We ran PBEsol on Al2GaSb5Sc2 (P1) (Cm-ordered, unlike-pair fraction 42%) and found that its energy relative to the Imm2 order is 2.467 meV/atom.
We ran PBEsol on AlAs3Ga2 (Cm) (remark: doubtful: it includes the strain energy of another functional's geometry) and found that its energy relative to the Imm2 order is -0.387 meV/atom.
We ran PBE on AlInN3Sc (C2/m) (C2-ordered, unlike-pair fraction 57%) (remark: doubtful: it includes the strain energy of another functional's geometry) and found that its energy relative to the Imm2 order is -14.33 meV/atom.
We ran HSE06 on Al2GaP3 (Cc) (remark: doubtful: it includes the strain energy of another functional's geometry) and found that its energy relative to the Imm2 order is -0.021 meV/atom.
When N4NbTa3 (Pmm2) is calculated with SCAN (remark: doubtful: it includes the strain energy of another functional's geometry), the energy relative to the Imm2 order is 0.449 meV/atom.
When BaO6PbSnTi (Ama2) is calculated with PBE, the energy relative to the Imm2 order is 0.510 meV/atom.
When HgMgTe3Zn (C222) is calculated with r²SCAN+D3(BJ)-ATM (remark: doubtful: it includes the strain energy of another functional's geometry), the energy relative to the Imm2 order is -0.470 meV/atom.
When ScInGaN3 (C2/c) is calculated with r²SCAN+rVV10+SOC (remark: doubtful: it includes the strain energy of another functional's geometry), the energy relative to the Imm2 order is -0.735 meV/atom.
When MgO3Zn2 (Cm) is calculated with r2SCAN (remark: doubtful: it includes the strain energy of another functional's geometry), the energy relative to the Imm2 order is 0.339 meV/atom.
We ran RPBE on Al3AsSb2 (Cm) (remark: doubtful: it includes the strain energy of another functional's geometry) and found that its energy relative to the Imm2 order is 7.042 meV/atom.
We ran PET-OMat-S (machine-learned potential) on TiWAl2Co2 (P-4m2) and found that its energy relative to the Imm2 order is 82.62 meV/atom.
We ran PBE+D3(BJ) on Cu3BrI2 (Cm) (Cm order) (remark: doubtful: it includes the strain energy of another functional's geometry) and found that its energy relative to the Imm2 order is 3.193 meV/atom.
When AlGa2In2N5 (C222) is calculated with PBE, the energy relative to the Imm2 order is -0.248 meV/atom.
We ran LDA on LaNaO6Zr2 (Pmma) (Pmma-ordered, unlike-pair fraction 67%) (remark: doubtful: it includes the strain energy of another functional's geometry) and found that its energy relative to the Imm2 order is -11.42 meV/atom.
We ran GFN1-xTB (tight binding) on Al3P2As (Cm) and found that its energy relative to the Imm2 order is 2.820 meV/atom.
When GaIn2N3 (Cm) is calculated with RPBE, the energy relative to the Imm2 order is 14.41 meV/atom.
We ran HSEsol on Al2GaO6Sc (Pmma) (Pmma-ordered, unlike-pair fraction 33%) (remark: doubtful: it includes the strain energy of another functional's geometry) and found that its energy relative to the Imm2 order is -2.732 meV/atom.
When Al2LaLuO6 (Pmma) (Pmma-ordered, unlike-pair fraction 67%) is calculated with PBE, the energy relative to the Imm2 order is 12.05 meV/atom.
We ran LAK on GeO8SiSn2 (Pmmn) (remark: doubtful: it includes the strain energy of another functional's geometry) and found that its energy relative to the Imm2 order is -2.115 meV/atom.
We ran MS2 on AlGa2P3 (Cc) (remark: doubtful: it includes the strain energy of another functional's geometry) and found that its energy relative to the Imm2 order is 0.032 meV/atom.
When Al2GaSb3 (Cm) is calculated with PBEsol, the energy relative to the Imm2 order is -0.163 meV/atom.